| Formula | Space group | Theory | Volume per atom [Å3/atom] |
|---|---|---|---|
| Mn2Ni3Si3 | P21/m | r2SCAN meta-GGA | 12 |
| TcClF3 | P21/c | r2SCAN+rVV10 | 16 |
| Sn2SiTe6 | P63/mcm | r2SCAN+rVV10 | 35 |
| Mg3MnO4 | Pm-3m | r2SCAN+U | 10 |